Computed values

tetragonal AuAgCo4Y6 (space group I4/mmm); MACE-MPA-0 (machine-learned potential); volume 20.6 Å³ per atom